DFT results

rucklidgeite (Bi2PbTe4) in R-3m
functional: r2SCAN+rVV10 shifted to the HSE06 gap
refractive index at 589 nm (across c): 7.17
refractive index at 589 nm (along c): 8.40

CdHfTeO6 in P-31c
functional: r2SCAN shifted to the HSE06 gap
refractive index at 589 nm (across c): 2.01
refractive index at 589 nm (along c): 1.90

triclinic C10H28Co2N2O18 in P-1
functional: r2SCAN+U+rVV10 shifted to the HSE06 gap
refractive index at 589 nm (at 32° from c): 1.57
refractive index at 589 nm (at 41° from b): 1.62
refractive index at 589 nm (at 29° from a): 1.70

trigonal NpMgPbO6 in P-31c
functional: r2SCAN shifted to the HSE06 gap
refractive index at 589 nm (across c): 2.32
refractive index at 589 nm (along c): 2.23

triclinic PuBeLaN3 in P-1
functional: r2SCAN shifted to the HSE06 gap
refractive index at 589 nm (at 34° from a): 2.88
refractive index at 589 nm (at 28° from b): 3.49
refractive index at 589 nm (at 43° from c): 3.57

triclinic RuCoRbF6 in P-1
functional: r2SCAN+U shifted to the HSE06 gap
refractive index at 589 nm (at 11° from a): 1.58
refractive index at 589 nm (at 37° from c): 1.58
refractive index at 589 nm (at 59° from b): 1.64

monoclinic chromium pentafluoride in P21
functional: r2SCAN+U+rVV10 shifted to the HSE06 gap
refractive index at 589 nm (perpendicular to the bc plane): 1.76
refractive index at 589 nm (along c): 1.82
refractive index at 589 nm (along b): 1.92

LiGeSbTe3 in P3m1
functional: r2SCAN+rVV10 shifted to the HSE06 gap
refractive index at 589 nm (across c): 6.09
refractive index at 589 nm (along c): 8.12

monoclinic Ag2B2SeS3 in C2
functional: r2SCAN shifted to the HSE06 gap
refractive index at 589 nm (at 6° from a): 2.71
refractive index at 589 nm (along b): 2.82
refractive index at 589 nm (nearly perpendicular to the ab plane): 2.94

La5As2O10Br in C2/m
functional: r2SCAN shifted to the HSE06 gap
refractive index at 589 nm (at 4° from c): 2.01
refractive index at 589 nm (along b): 2.06
refractive index at 589 nm (nearly perpendicular to the bc plane): 2.09

monoclinic C11H10Br2N4 in C2/c
functional: r2SCAN+rVV10 shifted to the HSE06 gap
refractive index at 589 nm (along b): 1.68
refractive index at 589 nm (at 20° from c): 1.87
refractive index at 589 nm (at 36° from a): 2.08

triclinic Sn2AgTlCl6 in P1
functional: r2SCAN+rVV10 shifted to the HSE06 gap
refractive index at 589 nm (at 37° from b): 2.13
refractive index at 589 nm (at 53° from b): 2.16
refractive index at 589 nm (at 27° from c): 2.23

orthorhombic GaCl2F in Pnna
functional: r2SCAN+rVV10 shifted to the HSE06 gap
refractive index at 589 nm (along a): 1.68
refractive index at 589 nm (along b): 1.63
refractive index at 589 nm (along c): 1.59

orthorhombic UYLiSe4 in Imma
functional: r2SCAN+rVV10 shifted to the HSE06 gap
refractive index at 589 nm (along a): 2.40
refractive index at 589 nm (along b): 2.61
refractive index at 589 nm (along c): 2.46

monoclinic CaCm2Te4 in P2/m
functional: r2SCAN+rVV10 shifted to the HSE06 gap
refractive index at 589 nm (at 32° from c): 3.24
refractive index at 589 nm (along b): 3.54
refractive index at 589 nm (at 14° from a): 3.77

Na3Ac2BiS6 in C2/m
functional: r2SCAN shifted to the HSE06 gap + SOC
refractive index at 589 nm (perpendicular to the ab plane): 2.51
refractive index at 589 nm (along a): 2.68
refractive index at 589 nm (along b): 2.68

triclinic RuPr6Br10 in P-1
functional: r2SCAN+rVV10 shifted to the HSE06 gap
refractive index at 589 nm (at 9° from a): 2.13
refractive index at 589 nm (at 22° from b): 2.65
refractive index at 589 nm (at 37° from c): 2.78

RbKTeO3 in P-3
functional: r2SCAN shifted to the HSE06 gap
refractive index at 589 nm (across c): 1.78
refractive index at 589 nm (along c): 1.68

orthorhombic CdCoAsO5H in Pnma
functional: r2SCAN+U shifted to the HSE06 gap
refractive index at 589 nm (along a): 1.89
refractive index at 589 nm (along b): 1.90
refractive index at 589 nm (along c): 1.93

monoclinic ScTlF4 in C2/c
functional: r2SCAN shifted to the HSE06 gap
refractive index at 589 nm (at 52° from c): 1.72
refractive index at 589 nm (along b): 1.73
refractive index at 589 nm (at 35° from a): 1.74

monoclinic PuPm2Sr3N6 in C2/m
functional: r2SCAN shifted to the HSE06 gap
refractive index at 589 nm (at 3° from c): 2.72
refractive index at 589 nm (along b): 3.02
refractive index at 589 nm (nearly perpendicular to the bc plane): 3.11

rhombohedral NaSr3Be3B3O9F4 in R3m
functional: r2SCAN shifted to the HSE06 gap
refractive index at 589 nm (across c): 1.59
refractive index at 589 nm (along c): 1.55

Rb4OTe in Cmcm
functional: r2SCAN+rVV10 shifted to the HSE06 gap
refractive index at 589 nm (along a): 1.96
refractive index at 589 nm (along b): 2.06
refractive index at 589 nm (along c): 2.06

tetragonal TiCs2I2Cl4 in I4/mmm
functional: r2SCAN+rVV10 shifted to the HSE06 gap
refractive index at 589 nm (across c): 2.15
refractive index at 589 nm (along c): 2.45

orthorhombic Al6Ba2O11 in Pnnm
functional: r2SCAN shifted to the HSE06 gap
refractive index at 589 nm (along a): 1.71
refractive index at 589 nm (along b): 1.73
refractive index at 589 nm (along c): 1.71

tetragonal TaPtCuO6 in P42nm
functional: r2SCAN shifted to the HSE06 gap
refractive index at 589 nm (across c): 3.27
refractive index at 589 nm (along c): 3.07

rhombohedral NpPa3Cs2O12 in R-3m
functional: r2SCAN shifted to the HSE06 gap + SOC
refractive index at 589 nm (across c): 1.99
refractive index at 589 nm (along c): 2.01

orthorhombic In3CsF10 in Pmma
functional: r2SCAN shifted to the HSE06 gap
refractive index at 589 nm (along a): 1.50
refractive index at 589 nm (along b): 1.52
refractive index at 589 nm (along c): 1.51

triclinic silver neptunyl(V) selenite in P-1
functional: r2SCAN shifted to the HSE06 gap
refractive index at 589 nm (at 31° from a): 1.95
refractive index at 589 nm (at 46° from c): 1.99
refractive index at 589 nm (at 45° from b): 2.08

monoclinic ScErNa2Te4 in P2/m
functional: r2SCAN+rVV10 shifted to the HSE06 gap
refractive index at 589 nm (perpendicular to the ab plane): 2.83
refractive index at 589 nm (along b): 3.32
refractive index at 589 nm (along a): 3.37

Cs2LiAsS4 in Cmc21
functional: r2SCAN+rVV10 shifted to the HSE06 gap
refractive index at 589 nm (along a): 2.12
refractive index at 589 nm (along b): 2.03
refractive index at 589 nm (along c): 2.06

monoclinic C2H4N2O2 in P21/c
functional: r2SCAN+rVV10 shifted to the HSE06 gap
refractive index at 589 nm (at 25° from c): 1.50
refractive index at 589 nm (along b): 1.98
refractive index at 589 nm (at 31° from a): 2.31